First-principles data

the first transition state in the aqueous cleavage of the Zr-O bond of Zr(OSiH3)2(OH)-OSiH3 (a cluster model of a silicate of Zr) by HCl (3 further explicit waters, etchant at 1 mol/L, its parts already together, a path on which the metal first binds the new group; at this point: Zr-Cl forms) was studied in B3LYP-D4/C-PCM, where its Zr–O distance to the leaving group equals 2.010 Å, its magnitude of the imaginary wavenumber equals 192 1/cm, its Zr-Cl distance (forming bond) equals 3.201 Å and its angle of the bond being formed to the leaving-group bond equals 77 deg.
TS-4 in the aqueous H₃PO₄ etching of ZrO₂, modelled as Zr-O bond cleavage in the Zr(OH)₃-OZr(OH)₃ cluster (no further explicit waters, etchant at 1 mol/L, a path on which the metal first binds the new group; at this point: Zr-O forms) was studied in B3LYP-D4/C-PCM, where its Zr–O distance to the leaving group equals 2.088 Å, its magnitude of the imaginary wavenumber equals 65 1/cm, its Zr-O distance (forming bond) equals 3.175 Å and its angle of the bond being formed to the leaving-group bond equals 75 deg.
Within B3LYP-D4/C-PCM, the ZrO₂ model cluster ZrF₃-OZr(OH)₃ at the second transition state of its zirconium–oxygen bond scission by H₃PO₄ in aqueous medium (3 further explicit waters, etchant at 1 mol/L, a path on which the metal first binds the new group; at this point: H transfer) is found to have a Zr–O distance to the leaving group of 2.167 Å and a magnitude of the imaginary wavenumber of 974 1/cm.